## Sm3BiO7 [No. 63]
r2SCAN shifted to the HSE06 gap results
RI at 589 nm (along a): 2.17
refractive index along the b axis at 589 nm: 2.15
n_c(589 nm): 2.12

## MgVCl4 [No. 10]
r2SCAN+U+rVV10 shifted to the HSE06 gap results
n_c(589 nm): 1.77
RI at 589 nm (along a): 1.81
refractive index along the b axis at 589 nm: 1.82

## Ba2BiInTe5 [Cmc21]
r2SCAN+rVV10 shifted to the HSE06 gap results
RI at 589 nm (along a): 4.17
refractive index along the b axis at 589 nm: 3.48
n_c(589 nm): 3.74

## KAg3O2 [No. 72]
r2SCAN shifted to the HSE06 gap results
RI at 589 nm (along a): 2.36
refractive index along the b axis at 589 nm: 2.41
n_c(589 nm): 2.49

## RbMgCoCl5 [No. 15]
r2SCAN+U+rVV10 shifted to the HSE06 gap results
refractive index at 589 nm in a direction 11° from the a axis: 1.68
refractive index along the b axis at 589 nm: 1.70
index of refraction at 589 nm for light polarized 32° from the c-axis: 1.71

## BiGaAlSe4 [P4/nnc]
r2SCAN+rVV10 shifted to the HSE06 gap results
RI at 589 nm (polarization ⊥ c): 3.14
n_c(589 nm): 2.96

## PbSe [No. 8]
r2SCAN shifted to the HSE06 gap + spin-orbit coupling results
refractive index along the b axis at 589 nm: 4.42
refractive index at 589 nm in a direction 20° from the a axis: 4.40
index of refraction at 589 nm for light polarized 46° from the c-axis: 4.66
experiment: PbSe (rock salt, Fm-3m): refractive index = 4.8 (300 K)

## Ta3SBr7 [No. 8]
r2SCAN+rVV10 shifted to the HSE06 gap results
refractive index at 589 nm in a direction 19° from the a axis: 2.08
refractive index along the b axis at 589 nm: 2.19
index of refraction at 589 nm for light polarized 25° from the c-axis: 2.36